DFT results

HSE06 on r2SCAN geometries run on amorphous InGaZnO4 (cooled at 3 K/ps), In atom (bonded to 5 O; 3.41 Å from the defect) at interstitial H (charge -1; as a hydroxyl; nearest metals Ga at 2.4 Å, Ga at 2.4 Å, In at 2.6 Å, In at 2.7 Å and In at 2.9 Å) (remark: such values missed their lab check, which had only other elements; a learned potential made the glass; metals trap two of the electrons, and in HSE06 such forms are almost never as stable as charge +1) finished: quadrupole coupling C_Q of ¹¹⁵In = 306 MHz